A neutral Sc vacancy (site 3 of 3) in YSc3InN5 (Cm) (30-atom cell) was studied in GGA-PBEsol (remark: doubtful), where its net magnetic moment of the simulation cell (spin only) equals 0.246 μ_B and its highest spin moment of any atom equals 0.028 μ_B.
A chlorine-on-sulfur substitution (Cl$_{\mathrm{S}}$) (6-fold site) in Cr1 Cu1 S2 (R3m, no. 160) (1-in-14 replacement) was studied in GGA-PBE (remark: doubtful: the moment doesn't fit the electron count, so bands are partly filled on this k-mesh), where its net magnetic moment of the simulation cell (spin only) equals 21.48 μ_B and its highest spin moment of any atom equals 2.963 μ_B.
A fluorine-on-oxygen substitution (F$_{\mathrm{O}}$) (next to 1 Hf and 1 Zr) in ordered Hf$_{0.25}$Zr$_{0.75}$O$_2$ (I-42m, no. 121) (1-in-16 replacement) was studied in revPBE (remark: doubtful: the moment doesn't fit the electron count, so bands are partly filled on this k-mesh), where its net magnetic moment of the simulation cell (spin only) equals 0.535 μ_B and its highest spin moment of any atom equals 0.078 μ_B.
C substituting for N (site 1 of 8) in Ge5HfN8 (Pm) (1 in 16) was studied in r²SCAN, where its net magnetic moment of the simulation cell (spin only) equals 1 μ_B and its highest spin moment of any atom equals 0.485 μ_B.
An antimony-on-germanium substitution (Sb$_{\mathrm{Ge}}$) (site 1 of 2) in ordered Sn$_{0.5}$GeSi$_{1.5}$N$_4$ (Pm, no. 6) (1-in-4 replacement) was studied in r²SCAN (remark: doubtful), where its net magnetic moment of the simulation cell (spin only) equals 0.926 μ_B.
Within DFT-LDA, a carbon-on-nitrogen substitution (C$_{\mathrm{N}}$) (site 1 of 2) in orthorhombic MgSiN$_2$ (1-in-16 replacement) is found to have a net magnetic moment of the simulation cell (spin only) of 1 μ_B and a highest spin moment of any atom of 0.575 μ_B.
A sulfur-on-phosphorus substitution (S$_{\mathrm{P}}$) (site 1 of 3) in Al2 Ga4 N3 P3 (P3m1, no. 156) (1-in-9 replacement) was studied in HSE (remark: doubtful), where its net magnetic moment of the simulation cell (spin only) equals 0.500 μ_B and its highest spin moment of any atom equals 0.027 μ_B.
Within HSE, Ge substituting for Al (site 1 of 2) in rhombohedral Al4C3 (R-3m) (1 in 16) (remark: doubtful) is found to have a net magnetic moment of the simulation cell (spin only) of 0.000 μ_B and a highest spin moment of any atom of 0.000 μ_B.
Within GGA-PBE, a boron-on-carbon substitution (B$_{\mathrm{C}}$) (site 3 of 4) in 8H-SiC (12.5% B-doped) (remark: doubtful) is found to have a net magnetic moment of the simulation cell (spin only) of 0.111 μ_B and a highest spin moment of any atom of 0.022 μ_B.
Within GGA-PBE, C substituting for N in Ge3N4 (I-43d) (1 in 16) is found to have a net magnetic moment of the simulation cell (spin only) of 1 μ_B and a highest spin moment of any atom of 0.425 μ_B.
Within r²SCAN, a chromium-on-germanium substitution (Cr$_{\mathrm{Ge}}$) in ilmenite-type ZnGeO$_3$ (R-3, no. 148) (25% Cr-doped) is found to have a net magnetic moment of the simulation cell (spin only) of 2 μ_B and a highest spin moment of any atom of 2.205 μ_B.
Within GGA-PBE, Bi substituting for Se (site 2 of 4) in Cd2SSe (Pm) (1 in 8) (remark: doubtful) is found to have a net magnetic moment of the simulation cell (spin only) of 0.111 μ_B and a highest spin moment of any atom of 0.023 μ_B.
Neutral tungsten on the selenium site (W$_{\mathrm{Se}}$) in ordered W$_{0.5}$Mo$_{0.5}$SeS (P-6m2, no. 187) (24-atom simulation cell) was studied in rev-vdW-DF2, where its net magnetic moment of the simulation cell (spin only) equals 1.998 μ_B and its highest spin moment of any atom equals 1.119 μ_B.
Within r²SCAN, an antimony-on-tungsten substitution (Sb$_{\mathrm{W}}$) in ordered W$_{0.5}$Mo$_{0.5}$Se$_2$ (P-6m2, no. 187) (1-in-4 replacement) is found to have a net magnetic moment of the simulation cell (spin only) of 1 μ_B and a highest spin moment of any atom of 0.274 μ_B.
Within optB88-vdW, Se substituting for Cl in BiTeCl (P63mc) (1 in 8) (remark: doubtful: the moment doesn't fit the electron count, so bands are partly filled on this k-mesh) is found to have a net magnetic moment of the simulation cell (spin only) of 0.810 μ_B and a highest spin moment of any atom of 0.280 μ_B.
A neutral Cd vacancy in CdHgS2 (R3m) (28-atom cell) was studied in r²SCAN+rVV10 (remark: doubtful: the moment doesn't fit the electron count, so bands are partly filled on this k-mesh), where its net magnetic moment of the simulation cell (spin only) equals 0.705 μ_B and its highest spin moment of any atom equals 0.069 μ_B.
Within GGA-PBE, a zinc-on-aluminum substitution (Zn$_{\mathrm{Al}}$) in Al1 Ba1 H1 Si1 (P3m1, no. 156) (at a (0001) biaxial strain of +0.5% (ordered structure's axes), site fraction 1/9) (remark: doubtful) is found to have a net magnetic moment of the simulation cell (spin only) of 0.226 μ_B and a highest spin moment of any atom of 0.011 μ_B.
An antimony-on-tellurium substitution (Sb$_{\mathrm{Te}}$) in ordered Mg$_{0.25}$Zn$_{0.75}$S$_{0.75}$Te$_{0.25}$ (P3m1, no. 156) (1-in-4 replacement) was studied in DFT-LDA (remark: doubtful: the moment doesn't fit the electron count, so bands are partly filled on this k-mesh), where its net magnetic moment of the simulation cell (spin only) equals 0.546 μ_B and its highest spin moment of any atom equals 0.212 μ_B.
Within GGA-PBE, a nitrogen-on-oxygen substitution (N$_{\mathrm{O}}$) (site 1 of 2) in Ga1 In2 Lu1 O6 (R3, no. 146) (1-in-24 replacement) is found to have a net magnetic moment of the simulation cell (spin only) of 1 μ_B and a highest spin moment of any atom of 0.586 μ_B.
A neutral missing arsenic atom (v$_{\mathrm{As}}$) in Al3 As1 P1 Sb1 (P3m1, no. 156) (24-atom simulation cell) was studied in PBE0 (remark: doubtful), where its net magnetic moment of the simulation cell (spin only) equals 0.500 μ_B and its highest spin moment of any atom equals 0.065 μ_B.
An antimony-on-selenium substitution (Sb$_{\mathrm{Se}}$) in Cd3 Se2 Te1 (Cmc2$_1$, no. 36) (1-in-12 replacement) was studied in GGA-PBEsol (remark: doubtful), where its net magnetic moment of the simulation cell (spin only) equals 0.500 μ_B and its highest spin moment of any atom equals 0.085 μ_B.
Within GGA-PBEsol, N substituting for O (next to 2 Ta) in K2TaNbO6 (P4/mmm) (1 in 18) is found to have a net magnetic moment of the simulation cell (spin only) of 1 μ_B and a highest spin moment of any atom of 0.418 μ_B.
Te substituting for Se (site 4 of 4) in MnZn5Se6 (Pmm2) (1 in 12) was studied in GGA-PBE, where its net magnetic moment of the simulation cell (spin only) equals 10 μ_B and its highest spin moment of any atom equals 4.135 μ_B.
Within DFT-LDA, a neutral H interstitial in NiPtF6 (R-3) (32-atom cell) is found to have a net magnetic moment of the simulation cell (spin only) of 7.001 μ_B and a highest spin moment of any atom of 1.520 μ_B.
Within GGA-PBE, a tellurium-on-bromine substitution (Te$_{\mathrm{Br}}$) in B1 NaBr (1-in-16 replacement) is found to have a net magnetic moment of the simulation cell (spin only) of 1 μ_B and a highest spin moment of any atom of 0.500 μ_B.
Within GGA-PBE, a neutral missing aluminum atom (v$_{\mathrm{Al}}$) in ordered Sc$_{0.25}$Ga$_{0.5}$Al$_{0.25}$N (P3m1, no. 156) (32-atom simulation cell) (remark: doubtful: the moment doesn't fit the electron count, so bands are partly filled on this k-mesh) is found to have a net magnetic moment of the simulation cell (spin only) of 2.512 μ_B and a highest spin moment of any atom of 0.437 μ_B.
A nitrogen-on-oxygen substitution (N$_{\mathrm{O}}$) (site 3 of 3) in O5 Ta2 (Cmmm, no. 65) (1-in-20 replacement) was studied in r²SCAN, where its net magnetic moment of the simulation cell (spin only) equals 1 μ_B and its highest spin moment of any atom equals 0.588 μ_B.
Within DFT-LDA, a neutral missing hydrogen atom (v$_{\mathrm{H}}$) in H6 Li1 Na1 Si1 (F-43m, no. 216) (36-atom simulation cell) (remark: doubtful: the moment doesn't fit the electron count, so bands are partly filled on this k-mesh) is found to have a net magnetic moment of the simulation cell (spin only) of 0.726 μ_B and a highest spin moment of any atom of 0.024 μ_B.
A neutral Sr vacancy in SrLaGaO4 (Imm2) (under -1.5% of biaxial strain in the (100) plane, 35-atom cell) was studied in WC, where its net magnetic moment of the simulation cell (spin only) equals 2 μ_B and its highest spin moment of any atom equals 0.525 μ_B.
Within PW91, a neutral missing yttrium atom (v$_{\mathrm{Y}}$) (site 3 of 3) in Al1 Ga1 N5 Y3 (Cm, no. 8) (30-atom simulation cell) (remark: doubtful: the moment doesn't fit the electron count, so bands are partly filled on this k-mesh) is found to have a net magnetic moment of the simulation cell (spin only) of 1.984 μ_B and a highest spin moment of any atom of 0.150 μ_B.
Within r²SCAN, a sulfur-on-bromine substitution (S$_{\mathrm{Br}}$) in As1 Br3 Cl2 Mg4 (P31m, no. 157) (1-in-9 replacement) is found to have a net magnetic moment of the simulation cell (spin only) of 0.999 μ_B and a highest spin moment of any atom of 0.313 μ_B.
As substituting for S (next to 3 Ti) in SnTiS4 (P-3m1) (6.25% As) was studied in MS2 (remark: doubtful: the moment doesn't fit the electron count, so bands are partly filled on this k-mesh), where its net magnetic moment of the simulation cell (spin only) equals 0.555 μ_B and its highest spin moment of any atom equals 0.112 μ_B.